{"compound": "Ag4In3(AsSe6O24)(SeO4)2", "space_group": "#12", "method": "r2SCANh", "calculated band gap with spin-orbit coupling [eV]": 2.81, "density [g/cm³]": 4.75, "energy above competing phases [meV/atom]": 46}
{"compound": "Zn2MnTa2O8(100) surface", "space_group": "#15", "method": "r2SCAN+U", "surface energy [J/m2]": 0.74}
{"compound": "stannite-type CuZn2InS4", "method": "r²SCAN", "density [g/cm³]": 4.46, "energy above competing phases [meV/atom]": 5, "cohesive energy [eV/atom]": 3.44}
{"compound": "NbTe3", "space_group": "#63", "method": "r²SCAN", "bulk modulus [GPa]": 33}
{"compound": "Hf3ZnN", "space_group": "#63", "method": "r²SCAN", "bulk modulus [GPa]": 162}
{"compound": "Bi2Ru2O7", "space_group": "Fd-3m", "system": "(110) surface", "method": "r²SCAN", "surface energy [J/m2]": 0.98}
{"compound": "Bi3InTe6", "space_group": "#8", "method": "HSE", "calculated band gap [eV]": 0.70}
{"compound": "Sn2O3", "space_group": "#148", "system": "selenium incorporated on the tin sublattice", "method": "the study of a defect in HSE06 (with r2SCAN+rVV10's lattice and size correction)", "defect's donor level by HSE06, below the conduction-band bottom [eV]": 2.69, "defect's acceptor level by HSE06, above the valence-band top [eV]": 1.38, "defect's deepest level by HSE06, from the nearer band edge [eV]": 1.38}